DFT results

Formula	Symmetry	Case	Method	Strain normal to the (0001) plane [%]
ReMo$_3$S$_8$	P$\bar{6}$m2	+1.6% (0001) biaxial strain	PBE+D3(BJ)	-0.693
ordered Sn$_{0.125}$Ge$_{0.125}$Si$_{0.75}$	R3m	+3.6% (0001) biaxial strain	PBE	-1.429